Simulation summary

* encounter complex in the gas-phase protolytic reaction of Al(CH3)2Cl with CH3OH yielding Al(CH3O)(CH3)2 and HCl, S = 0: ωB97X-D3(BJ) entropy at 298 K and 1 bar relative to the separated reactants -158.6 J/(mol K), total Hirshfeld charge on the first reactant's atoms -0.29 e
* BCl3 on clean Al(111), molecularly adsorbed at 0.91 per nm²: r2SCAN+rVV10 deformation energy of the surface 0.11 eV, deformation energy of the adsorbate 2.20 eV, interaction energy of the deformed adsorbate and surface -2.84 eV, nonlocal dispersion term of the adsorption energy -0.31 eV, zero-point energy change on adsorption -0.02 eV, highest harmonic wavenumber of the adsorbate 735 cm-1
* hexagonal Os [P63/mmc, hexagonal], free-standing 1.51 nm thick (0001) film, 7 ML thick: PBEsol on rescaled r2SCAN geometries (remark: not checked against measurements) excess energy over the bulk crystal (0 K) 0.389 eV/atom, excess energy per nominal surface area (0 K) 3.37 J/m²
* Si(111), with one Cl on each top Si atom, etch step (*Si)2SiCl2 → the surface without it + SiCl2(g) (SiCl2 leaving; once the site has reacted with 1 Cl2), 1.15 nm² cell: r2SCAN+rVV10 (remark: an adsorbed atom starts beneath the surface; includes the strain of a crowded layer) zero-point correction to the reaction energy (to the separated products) -0.11 eV
* Te + OH dissociation channel of the isolated Te(OH) molecule: r2SCAN-D4//ωB97X-D3(BJ) (remark: not checked against measurements) bond dissociation energy at 0 K 2.61 eV
* isolated neutral As–Rh diatomic system, lowest electronic state found, classical scattering, repulsive part of the potential, Rh projectile on a stationary As target, lab-frame energy: scalar-relativistic r2SCAN (remark: not checked against measurements) nuclear stopping cross section (at 237 eV) 505 eV Å², nuclear stopping cross section (at 712 eV) 988 eV Å², nuclear stopping cross section (at 2374 eV) 1790 eV Å², nuclear stopping cross section (at 7121 eV) 2860 eV Å²
* initially clean m-ZrO2(-111) with an adsorbed HF density of 5.3 × 10¹⁴ cm⁻², 1.33 nm^2 surface supercell: r2SCAN+rVV10 (remark: a rebuilt layer, which a real surface needn't reach) mean Bader charge (added H bonded to 1 O) 0.64 e, mean H-O bond length (added H bonded to 1 O) 0.977 Å
* adsorbed TaI5 on Al-terminated Al3Ta(110): detailed balance with unit sticking on r2SCAN+rVV10//rev-vdW-DF2 (remark: the same calculation in rev-vdW-DF2 missed its lab check on binding energies; some starts fell apart, so it may be short-lived) log10 of the desorption rate constant in s⁻¹ (200 °C) -12.2, log10 of the desorption rate constant in s⁻¹ (300 °C) -7.0, log10 of the desorption rate constant in s⁻¹ (400 °C) -3.4
* CH3OH* dissociation to CH3O* + H* on CH2CHCH2/Mo(110) with 2.7 CH2CHCH2 species/nm², cell cross-section 1.12 nm^2: r2SCAN+rVV10//rev-vdW-DF2 (remark: the same calculation in rev-vdW-DF2 missed its lab check on clean surfaces' barriers; any barrier to entering the layer is left out) energy of the transition state relative to the gas-phase reactant -0.46 eV
* tetragonal Rh3P2 [P-4m2, tetragonal], r2SCAN lattice parameters and atomic positions: HSE06 + Boltzmann transport with a constant mean free path (remark: the same calculation in r2SCAN missed its lab check; the lattice has imaginary phonons at 295 K in one or more functionals) ordinary weak-field Hall coefficient at 295 K (negative if electron-like) (field along a) 1.26 ×10⁻¹⁰ m³/C, ordinary weak-field Hall coefficient at 295 K (negative if electron-like) (field along c) -1.26 ×10⁻¹⁰ m³/C, ordinary weak-field Hall coefficient at 295 K (negative if electron-like) (averaged over directions) 0.420 ×10⁻¹⁰ m³/C
* gas-phase dissociative ionization e⁻ + Hf(NMe2)(OH) → Hf(NMe2)⁺ + OH + 2 e⁻: ωB97M-V//ωB97X-D3(BJ) (remark: not checked against measurements) thermochemical threshold energy at 0 K 11.51 eV
* surface reaction Ti(HI)(NH)I2_ads → Ti(NH)I2_ads + HI_ads at the N/Ti-terminated (100) surface of TiN: rev-vdW-DF2 (remark: this method missed its lab check; the top lies below the separated reactants or products) activation barrier from the adsorbed reactant 0.05 eV
* HfO2 with the monoclinic P21/c structure and dual cation substitution by Sc (3.12%) and Ta (3.12%), σ = 0, single SQS configuration, Hf30ScTaO64: DFT (LDA) (remark: not checked against measurements) mean optical permittivity 5.02
* amorphous MoO3 with 4.1 OH per nm² (a model of molybdenum's native oxide), MoOF4 adsorbed, 1.46 nm² cell, gas at 10 Pa: transition-state theory on ωB97M-V//r2SCAN+rVV10 (remark: not checked against measurements; one patch of a glass that a learned potential made) log10 of the equilibrium fractional coverage by the intact molecule, ignoring reactions (250 °C) -4.9
* cubic Al3Sc [Pm-3m, cubic], Hf on Al's site at the superlattice intrinsic stacking fault on (111), R = 1/3[-1-12]: DFT (r2SCAN) (remark: not checked against measurements) segregation energy (on the site nearest the fault plane, negative if bound) -0.143 eV, segregation energy (on the lowest site near the fault, negative if bound) -0.236 eV, change in the fault energy per 1% of sites (estimated for a dilute random solution) -18.9 mJ/m²
* (3-aminopropyl)triethoxysilane adsorbed on amorphous Si2N2O with 1.7 NH2, 3.4 OH and 3.4 NH per nm², molecularly adsorbed at 0.85 per nm²: r2SCAN+rVV10 (remark: one small patch, and a learned potential made the glass; the surface is metastable, as it has a lower form) shortest hydrogen bond (O-H···N, from the surface's H to the acceptor) 1.50 Å